(101) surface of α-cristobalite SiO₂ with a single-silanol density of 4.9 nm⁻², C atom (bonded to 3 H and Al; one of 2 alike) of intact adsorbed AlMe2F, 0.61 nm⁻² coverage
functional: PBEsol ΔSCF on r2SCAN+rVV10 geometries
remark: its lab check passed, but had no case like this
core-level C 1s binding energy (from the vacuum level of the adsorbate-free surface, calibrated to one measured line): 288.86 eV

clean Si(100)-p(2×2) with buckled dimers, C atom (bonded to H and 2 C; one of 4 alike) of intact adsorbed MgCp2, 0.85 nm⁻² coverage
functional: PBEsol ΔSCF on r2SCAN+rVV10 geometries
remark: its lab check passed, but had no case like this; partly dissociated, with a bond stretched by over 18%; less sure, as electrons probably drifted into a level that the hole pulls down
core-level C 1s binding energy (from the vacuum level of the adsorbate-free surface, calibrated to one measured line): 289.32 eV

bare NiSi(010), in the setting Pnma, whose b is the shortest axis, C atom (in CH3Ga; bonded to 3 H and Ga) of reacted GaMe3 (split into CH3Ga (on Ni and Si) and 2 × CH3 (on Si)), coverage 0.89 per nm²
functional: r2SCAN ΔSCF on r2SCAN+rVV10 geometries
remark: its lab check passed, but had no case like this; the thin slab distorts; the surface is metastable, as it has a lower form; other products may be lower
core-level C 1s binding energy (from the Fermi level, calibrated to one measured line): 283.49 eV

gaseous hexane, C atom (bonded to 2 H and 2 C; the lower in binding energy of 2 such; one of 2 alike), in the isolated-molecule limit
functional: r2SCAN ΔSCF on r2SCAN+rVV10 geometries
core-level C 1s binding energy (from the vacuum level, calibrated to one measured line): 290.27 eV
core-level C 1s binding-energy shift (relative to C bonded to 4 H in gaseous CH4): -0.58 eV
initial-state part of the C 1s shift (relative to C bonded to 4 H in gaseous CH4): 0.30 eV
final-state (screening) part of the C 1s shift (relative to C bonded to 4 H in gaseous CH4): -0.88 eV

clean Ir(111) surface, C atom (in C5H5Co; bonded to H, 2 C and Co; one of 5 alike) of reacted CoCp(CO)2 (split into C5H5Co (on Ir) and 2 × CO (on Ir)), 0.98 nm⁻² coverage
functional: r2SCAN ΔSCF on r2SCAN+rVV10 geometries
remark: its lab check passed, but had no case like this; other products may be lower
core-level C 1s binding energy (from the Fermi level, calibrated to one measured line): 284.06 eV

gaseous 2,2,6,6-tetramethyl-3,5-heptanedione (enol) (Hthd), C atom (bonded to H and 2 C), in the isolated-molecule limit
functional: PBEsol ΔSCF on r2SCAN+rVV10 geometries
core-level C 1s binding energy (from the vacuum level, calibrated to one measured line): 289.83 eV
core-level C 1s binding-energy shift (relative to C bonded to 4 H in gaseous CH4): -1.01 eV

clean Ru(0001) surface, C atom (in C6H14N; bonded to 3 H and C; one of 4 alike) of the adsorbed product of the step SiH3(NiPr2) → SiH3* + NiPr2*, 0.99 nm⁻² coverage
functional: RPBE ΔSCF on r2SCAN+rVV10 geometries
remark: its lab check passed, but had no case like this; the product may have lower forms; a charge-transfer final state, so the main line may lie higher
core-level C 1s binding energy (from the Fermi level, calibrated to one measured line): 284.77 eV

gaseous 1-dimethylamino-2-propanol (Hdmap), C atom (bonded to 3 H and N; one of 2 alike), in the isolated-molecule limit
functional: HSE06 ΔSCF on r2SCAN+rVV10 geometries
core-level C 1s binding energy (from the vacuum level, calibrated to one measured line): 291.45 eV
core-level C 1s binding-energy shift (relative to C bonded to 4 H in gaseous CH4): 0.61 eV

clean Al(111) surface, C atom (in C2H6N; bonded to 3 H and N; one of 2 alike) of the adsorbed product of the step SiMe3(NMe2) → SiMe3* + NMe2*, 0.91 nm⁻² coverage
functional: r2SCAN ΔSCF on r2SCAN+rVV10 geometries
remark: its lab check passed, but had no case like this; the product may have lower forms
core-level C 1s binding energy (from the Fermi level, calibrated to one measured line): 285.29 eV

clean W(110) surface, C atom (in C2H5S; bonded to 3 H and C) of the adsorbed product of the step EtSH → SEt* + H* (EtSH dissociates at a bond to H), 0.88 nm⁻² coverage
functional: r2SCAN ΔSCF on r2SCAN+rVV10 geometries
remark: its lab check passed, but had no case like this; the product may have lower forms
core-level C 1s binding energy (from the Fermi level, calibrated to one measured line): 285.06 eV

clean Rh(111) surface, C atom (bonded to 3 H and Al, and to Rh of the surface) of intact adsorbed AlMeCl2, 1.01 nm⁻² coverage
functional: PBEsol ΔSCF on r2SCAN+rVV10 geometries
remark: its lab check passed, but had no case like this
core-level C 1s binding energy (from the Fermi level, calibrated to one measured line): 283.60 eV

hydroxylated monoclinic HfO₂(1̄11) surface (2.3 terminal OH/nm², 2.3 bridging OH/nm²), C atom (bonded to 2 H, C and I) of intact adsorbed EtI, 0.76 nm⁻² coverage
functional: PBEsol ΔSCF on r2SCAN+rVV10 geometries
remark: its lab check passed, but had no case like this
core-level C 1s binding energy (from the vacuum level of the adsorbate-free surface, calibrated to one measured line): 290.76 eV

clean Cu(111) surface, C atom (bonded to O and 2 C, and to Cu of the surface; C-O 1.44 Å, C-C 1.47 to 1.52 Å, C-surface Cu 2.05 Å) of intact adsorbed hexafluoroacetylacetone (enol), 1.14 nm⁻² coverage
functional: PBEsol ΔSCF on r2SCAN+rVV10 geometries
remark: its lab check passed, but had no case like this
core-level C 1s binding energy (from the Fermi level, calibrated to one measured line): 285.48 eV

bare cubic TaN(100), distorted, C atom (in C3H5O2; bonded to 3 H and C) of reacted EtCOOH (split into C3H5O2 (on Ta) and H (on Ta)), coverage 0.65 per nm²
functional: r2SCAN ΔSCF on r2SCAN+rVV10 geometries
remark: its lab check passed, but had no case like this; the thin slab distorts; the surface is metastable, as it has a lower form; the slab is probably too thin, so it may be 0.4 eV off; other products may be lower; the hole is probably overscreened in this small cell; a charge-transfer final state, so the main line may lie higher
core-level C 1s binding energy (from the Fermi level, calibrated to one measured line): 286.37 eV

gaseous pyrrole, C atom (bonded to H and 2 C; one of 2 alike), in the isolated-molecule limit
functional: HSE06 ΔSCF on r2SCAN+rVV10 geometries
core-level C 1s binding energy (from the vacuum level, calibrated to one measured line): 289.93 eV
core-level C 1s binding-energy shift (relative to C bonded to 4 H in gaseous CH4): -0.91 eV

bare RuAl(110) surface, C atom (bonded to H, 2 C and Ru, and to Ru of the surface; one of 2 alike) of intact adsorbed RuCp2, 1.00 nm⁻² coverage
functional: r2SCAN ΔSCF on r2SCAN+rVV10 geometries
remark: its lab check passed, but had no case like this; at best metastable, as a reacted form is lower
core-level C 1s binding energy (from the Fermi level, calibrated to one measured line): 284.87 eV

bare TiN(100), C atom (bonded to H and 2 C, and to Ti of the surface; one of 2 alike) of intact adsorbed thiophene, coverage 0.86 per nm²
functional: r2SCAN ΔSCF on r2SCAN+rVV10 geometries
remark: its lab check passed, but had no case like this
core-level C 1s binding energy (from the Fermi level, calibrated to one measured line): 284.61 eV

Mo(110) with half a monolayer of O adsorbed at three-fold hollows in a (2×1) pattern, C atom (bonded to H, 2 C and Hf; one of 5 alike) of intact adsorbed HfCp(NMe2)3, 0.89 nm⁻² coverage
functional: PBEsol ΔSCF on r2SCAN+rVV10 geometries
remark: its lab check passed, but had no case like this; at best metastable, as a reacted form is lower; the hole is probably overscreened in this small cell; a charge-transfer final state, so the main line may lie higher
core-level C 1s binding energy (from the Fermi level, calibrated to one measured line): 285.06 eV

am-Al₂O₃ with a surface OH concentration of 7.2 per nm², C atom (bonded to H, N and C; one of 2 alike) of intact adsorbed pyridine, 0.90 nm⁻² coverage
functional: PBEsol ΔSCF on r2SCAN+rVV10 geometries
remark: one small patch, and a learned potential made the glass; the surface is metastable, as it has a lower form; less sure, as electrons probably drifted into a level that the hole pulls down
core-level C 1s binding energy (from the vacuum level of the adsorbate-free surface, calibrated to one measured line): 291.51 eV

AlN(101̄0) with one NH₂ on each surface Al atom and one H on each surface N atom, C atom (in C2H7AlN; bonded to 3 H and C) of the adsorbed product of the step N-AlEt2* + NH3 → N-AlEt(NH2)* + C2H6 (earlier: AlEt3 monomer binds at N-H and loses Et as C2H6), 1.08 nm⁻² coverage
functional: HSE06 ΔSCF on r2SCAN+rVV10 geometries
remark: its lab check passed, but had no case like this; the product may have lower forms
core-level C 1s binding energy (from the vacuum level of the adsorbate-free surface, calibrated to one measured line): 289.19 eV

bare CoSi₂(111) slab whose topmost trilayer is Si–Co–Si, C atom (bonded to 3 H and C; one of 2 alike) of intact adsorbed HNEt2, 0.91 nm⁻² coverage
functional: r2SCAN ΔSCF on r2SCAN+rVV10 geometries
remark: its lab check passed, but had no case like this; the hole is probably overscreened in this small cell
core-level C 1s binding energy (from the Fermi level, calibrated to one measured line): 285.30 eV

hydroxylated MgO(111), with 13.1 bridging OH per nm², C atom (in C2H5S, which has no bond to the surface; bonded to 3 H and C) of the adsorbed product of the step OH* + EtSH → SEt* + H2O, coverage 1.09 per nm²
functional: PBEsol ΔSCF on r2SCAN+rVV10 geometries
remark: its lab check passed, but had no case like this; the product may have lower forms
core-level C 1s binding energy (from the vacuum level of the adsorbate-free surface, calibrated to one measured line): 288.22 eV

GaN(101̄0) with one NH₂ on each surface Ga atom and one H on each surface N atom, C atom (in C6H6N; bonded to H and 2 C; one of 5 alike) of the adsorbed product of the step NH2* + aniline → NHPh* + NH3, 1.01 nm⁻² coverage
functional: HSE06 ΔSCF on r2SCAN+rVV10 geometries
remark: its lab check passed, but had no case like this; the product may have lower forms
core-level C 1s binding energy (from the vacuum level of the adsorbate-free surface, calibrated to one measured line): 288.28 eV

ZnO(0001) (wurtzite, hydroxylated, 5.6 bridging OH/nm²), C atom (in C2F3O2; bonded to 2 O and C) of the adsorbed product of the step OH* + CF3COOH → O2CCF3* + H2O, 0.92 nm⁻² coverage
functional: PBEsol ΔSCF on r2SCAN+rVV10 geometries
remark: its lab check passed, but had no case like this; the slab has an unscreened polarization field; the slab's own field lowers the top's lines by roughly 0.2 eV against the substrate's; the product may have lower forms; less sure, as electrons probably drifted into a level that the hole pulls down
core-level C 1s binding energy (from the vacuum level of the adsorbate-free surface, calibrated to one measured line): 292.02 eV